Simulation summary

| Formula | Space group | Case | Method | Remark | Cleavage energy E_cl [J m⁻²] |
|---|---|---|---|---|---|
| Sn₂Pb₂S₃Se₃ | C2/m | 2D slab, 2-layer slab | PBE+D3(BJ) | - | 0.4 |
| W2Se3Te | Pmc21 | sheet, 1 layer | PET-OMat-S+D3(BJ) (machine-learned potential) | - | 0.6 |
| GaInSe₂ | P3m1 | 2D slab, 2-layer slab | PET-OMat-S+D3(BJ) (machine-learned potential) | - | 0.3 |
| PbHgTe2 | P3m1 | sheet, 3 layers | r²SCAN+D3(BJ) | - | 0.3 |
| Pt₂SnS₆ | C2/m | 2D slab, 2-layer slab | r²SCAN+D3(BJ) | - | 0.3 |
| ZrTiSe4 | P2/m | sheet, 2 layers | LDA | - | 0.3 |
| CdCaI₄ | P2/m | 2D slab, 4-layer slab | PET-MAD-S 1.6+D3(BJ) (machine-learned potential) | - | 0.2 |
| PtHfS₄ | P2/m | 2D slab, layer count 1 | PBE+D3(BJ) | - | 0.4 |
| PbSnI6 | R3 | sheet, 1 layer | r²SCAN+D3(BJ) | - | 0.2 |
| C | Fmmm | sheet, 2 layers | SevenNet-l3i5 (machine-learned potential) | doubtful: it includes the strain energy of another functional's geometry | -0.1 |
| In₂SeS | Cm | 2D slab, layer count 1 | PET-MAD-S 1.6+D3(BJ) (machine-learned potential) | - | 0.4 |
| MoW₂S₆ | Cm | 2D slab, layer count 1 | PET-MAD-S 1.6+D3(BJ) (machine-learned potential) | - | 0.5 |
| Hf2ZrTiS8 | C2/m | sheet, 2 layers | MACE-MPA-0+D3(BJ) (machine-learned potential) | - | 0.4 |
| MoWTe₄ | Cm | 2D slab, layer count 1 | PET-OMat-S+D3(BJ) (machine-learned potential) | - | 0.6 |
| Ga₂SeS | P6₃mc | 2D slab, 2-layer slab | r²SCAN+D3(BJ) | - | 0.3 |
| orthorhombic GeSe | - | 2D slab, 3-layer slab | rev-vdW-DF2 | doubtful | 0.5 |
| 3R-WS2 | R3m | sheet, 2 layers | PET-MAD-S 1.6+D3(BJ) (machine-learned potential) | - | 0.5 |
| Sb₄S₃Se₃ | P2/m | 2D slab, 2-layer slab | PET-MAD-S 1.6+D3(BJ) (machine-learned potential) | - | 0.3 |
| HfZrSe4 | P21/m | sheet, 2 layers | PET-OMAD-S+D3(BJ) (machine-learned potential) | - | 0.8 |
| GaSbTe₃ | R3m | 2D slab, 2-layer slab | PBE+D3(BJ) | - | 0.5 |
| 2H-GaS | - | 2D slab, 3-layer slab | PBE+D3(BJ) | - | 0.3 |
| NbSTe | R3m | sheet, 1 layer | rev-vdW-DF2 | - | 0.4 |
| PbO-type FeTe | - | 2D slab, 3-layer slab | PBE+D3(BJ) | - | 0.6 |
| β-H₂CdO₂ | - | 2D slab, 3-layer slab | PBEsol+D3(BJ) | - | 1.0 |